Simulation summary

wz-AlN:Zn,Ge with 16.7% Zn and 16.7% Ge as percentages of all cation sites, relaxed lattice parameters and positions (zero stress), one Al<sub>32</sub>Zn<sub>8</sub>Ge<sub>8</sub>N<sub>48</sub> SQS, no configurational averaging by DFT (PBEsol) (remark: the same calculation in r2SCAN+rVV10 missed its lab check) → electromechanical coupling kt² 3.9 %
wz-GaN:Zn,Zr with 4.17% Zn and 4.17% Zr as percentages of all cation sites, relaxed lattice parameters and positions (zero stress), one Ga<sub>44</sub>Zn<sub>2</sub>Zr<sub>2</sub>N<sub>48</sub> SQS, no configurational averaging by HSE06 hybrid DFT (remark: not checked against measurements) → electromechanical coupling kt² 2.2 %
wurtzite AlN with Mg on 8.33% of the cation sites and O on 8.33% of the anion sites, stress-free, one quasi-random Al44Mg4N44O4 cell by r2SCAN meta-GGA (remark: the same calculation in r2SCAN+rVV10 missed its lab check) → electromechanical coupling kt² 7.7 %
wurtzite Al<sub>0.67</sub>Sc<sub>0.33</sub>N:Mg (6.25% of cation sites) with compensating N vacancies (2.08% of N sites), relaxed lattice parameters and positions (zero stress), one Al<sub>29</sub>Sc<sub>16</sub>Mg<sub>3</sub>N<sub>47</sub> SQS, no configurational averaging by r2SCAN meta-GGA (remark: the same calculation in r2SCAN+rVV10 missed its lab check) → electromechanical coupling kt² 23.1 %
wurtzite Al0.67Sc0.33N with B on 8.33% of the cation sites, (0001) film at +1% biaxial strain, one quasi-random Al28Sc16B4N48 cell by DFT-LDA (remark: the same calculation in r2SCAN+rVV10 missed its lab check) → electromechanical coupling kt² 26.9 %
wurtzite Al0.75Sc0.25N with Y on 16.7% of the cation sites, (0001) film at -1% biaxial strain, one quasi-random Al28Sc12Y8N48 cell by DFT-LDA (remark: the same calculation in r2SCAN+rVV10 missed its lab check) → electromechanical coupling kt² 20.9 %
wurtzite AlN with 25% Y on the cation sublattice, relaxed lattice parameters and positions (zero stress), one Al<sub>36</sub>Y<sub>12</sub>N<sub>48</sub> SQS, no configurational averaging by HSE06 hybrid DFT (remark: the same calculation in r2SCAN+rVV10 missed its lab check) → electromechanical coupling kt² 11.6 %
wurtzite GaN with 16.7% Sc on the cation sublattice, (0001) film, equibiaxial strain 0%, one SQS realization, cell contents Ga<sub>40</sub>Sc<sub>8</sub>N<sub>48</sub> by DFT (PBEsol) (remark: not checked against measurements) → electromechanical coupling kt² 4.0 %
wurtzite GaN with 8.33% In on the cation sublattice, (0001) film, equibiaxial strain 0%, one SQS realization, cell contents Ga<sub>44</sub>In<sub>4</sub>N<sub>48</sub> by r2SCAN meta-GGA (remark: not checked against measurements) → electromechanical coupling kt² 1.6 %
wurtzite AlN with 25% Sc on the cation sublattice, (0001) film, equibiaxial strain -2%, one SQS realization, cell contents Al<sub>36</sub>Sc<sub>12</sub>N<sub>48</sub> by r2SCAN+rVV10 (remark: this method missed its lab check) → electromechanical coupling kt² 8.6 %
wurtzite AlN with 8.33% Nd on the cation sublattice, relaxed lattice parameters and positions (zero stress), one Al<sub>44</sub>Nd<sub>4</sub>N<sub>48</sub> SQS, no configurational averaging by DFT (PBEsol) (remark: the same calculation in r2SCAN+rVV10 missed its lab check) → electromechanical coupling kt² 7.9 %
wz-GaN:Ca,Si with 12.5% Ca and 12.5% Si as percentages of all cation sites, relaxed lattice parameters and positions (zero stress), one Ga<sub>36</sub>Ca<sub>6</sub>Si<sub>6</sub>N<sub>48</sub> SQS, no configurational averaging by r2SCAN meta-GGA (remark: not checked against measurements) → electromechanical coupling kt² 2.0 %
wurtzite GaN with 45.8% Sc on the cation sublattice, relaxed lattice parameters and positions (zero stress), one Ga<sub>26</sub>Sc<sub>22</sub>N<sub>48</sub> SQS, no configurational averaging by DFT-LDA (remark: not checked against measurements) → electromechanical coupling kt² 20.1 %
wurtzite Al<sub>0.83</sub>Sc<sub>0.17</sub>N with 16.7% In on the cation sublattice, relaxed lattice parameters and positions (zero stress), one Al<sub>32</sub>Sc<sub>8</sub>In<sub>8</sub>N<sub>48</sub> SQS, no configurational averaging by r2SCAN meta-GGA (remark: the same calculation in r2SCAN+rVV10 missed its lab check) → electromechanical coupling kt² 8.8 %
wurtzite AlN with 16.7% In on the cation sublattice, (0001) film, equibiaxial strain -2%, one SQS realization, cell contents Al<sub>40</sub>In<sub>8</sub>N<sub>48</sub> by r2SCAN meta-GGA (remark: the same calculation in r2SCAN+rVV10 missed its lab check) → electromechanical coupling kt² 2.9 %
wz-AlN:Ca,Zr with 16.7% Ca and 16.7% Zr as percentages of all cation sites, (0001) film, equibiaxial strain -2%, one SQS realization, cell contents Al<sub>32</sub>Ca<sub>8</sub>Zr<sub>8</sub>N<sub>48</sub> by DFT-LDA (remark: the same calculation in r2SCAN+rVV10 missed its lab check) → electromechanical coupling kt² 7.9 %
wz-AlN:Ca,Zr with 25% Ca and 25% Zr as percentages of all cation sites, relaxed lattice parameters and positions (zero stress), one Al<sub>24</sub>Ca<sub>12</sub>Zr<sub>12</sub>N<sub>48</sub> SQS, no configurational averaging by DFT-LDA (remark: the same calculation in r2SCAN+rVV10 missed its lab check) → electromechanical coupling kt² 34.7 %
wz-Al<sub>0.67</sub>Sc<sub>0.33</sub>N:Mg,Si with 4.17% Mg and 4.17% Si as percentages of all cation sites, relaxed lattice parameters and positions (zero stress), one Al<sub>28</sub>Sc<sub>16</sub>Si<sub>2</sub>Mg<sub>2</sub>N<sub>48</sub> SQS, no configurational averaging by DFT (PBEsol) (remark: the same calculation in r2SCAN+rVV10 missed its lab check) → electromechanical coupling kt² 23.6 %
wurtzite Al0.75Sc0.25N with Hf on 6.25% of the cation sites and compensating vacancies on 2.08% of the cation sites, (0001) film at -2% biaxial strain, one quasi-random Al32Sc12Hf3N48 cell by r2SCAN+rVV10 (remark: this method missed its lab check) → electromechanical coupling kt² 14.5 %
wurtzite Al<sub>0.67</sub>Sc<sub>0.33</sub>N with 8.33% Ga on the cation sublattice, (0001) film, equibiaxial strain +3%, one SQS realization, cell contents Al<sub>28</sub>Sc<sub>16</sub>Ga<sub>4</sub>N<sub>48</sub> by DFT-LDA (remark: the same calculation in r2SCAN+rVV10 missed its lab check) → electromechanical coupling kt² 46.6 %
wurtzite GaN with B on 8.33% of the cation sites, (0001) film at 0% biaxial strain, one quasi-random Ga44B4N48 cell by DFT (PBEsol) (remark: not checked against measurements) → electromechanical coupling kt² 0.9 %
wurtzite AlN with 8.33% Sc on the cation sublattice, relaxed lattice parameters and positions (zero stress), one Al<sub>44</sub>Sc<sub>4</sub>N<sub>48</sub> SQS, no configurational averaging by r2SCAN+rVV10 (remark: this method missed its lab check) → electromechanical coupling kt² 9.5 %
wurtzite AlN with 16.7% Y on the cation sublattice, (0001) film, equibiaxial strain +3%, one SQS realization, cell contents Al<sub>40</sub>Y<sub>8</sub>N<sub>48</sub> by r2SCAN+rVV10 (remark: this method missed its lab check) → electromechanical coupling kt² 17.3 %
wurtzite Al<sub>0.67</sub>Sc<sub>0.33</sub>N with 16.7% La on the cation sublattice, (0001) film, equibiaxial strain -2%, one SQS realization, cell contents Al<sub>24</sub>Sc<sub>16</sub>La<sub>8</sub>N<sub>48</sub> by DFT-LDA (remark: the same calculation in r2SCAN+rVV10 missed its lab check) → electromechanical coupling kt² 10.6 %